Calculated properties

- In diffusion along the coincidence interface of Rh(111) with O-terminated α-quartz SiO2(0001), matched at 13:4 surface cells, rotated by 13.9°, SiO2 strained by -1.5% and -1.5%: PBEsol (remark: the same calculation in r2SCAN missed its lab check; an idealized interface) migration barrier of the pair of substitutional In and a vacancy on Rh sites (along [-101]) 2.71 eV, migration barrier of the pair of substitutional In and a vacancy on Rh sites (along [1-21]) 2.71 eV